DFT results

hydrogen interstitial near the heterointerface of an amorphous Al2O3 film on amorphous In3GaZn2O8, 3.2 Å deep in the amorphous Al2O3 measured from interface #1, number of bonds: 1 to O for charge +1 e, 3 to Al for charge -1 e by HISS (remark: one site in one model; one charge is only metastable; the same calculation in HSE06 missed its lab check) => thermodynamic charge-state transition energy (+1/0) measured from the valence band top of amorphous In3GaZn2O8 5.95 eV, thermodynamic charge-state transition energy (+1/-1) measured from the valence band top of amorphous In3GaZn2O8 4.36 eV
O-vacancy defect near the interface of an amorphous HfO2 film on amorphous In3GaZn2O8, 3.9 Å deep in the a-In3GaZn2O8 layer measured from interface 2, bonded to 4 In by r²SCAN (remark: one site in one model; one charge is only metastable; the glass itself may hold the carrier; the defect moves or rebonds away from this site; not converged with the cell's size; a lower structure may be missing; the same calculation in HSE06 missed its lab check) => thermodynamic charge-state transition energy (+2/0) measured from the valence band top of amorphous In3GaZn2O8 2.11 eV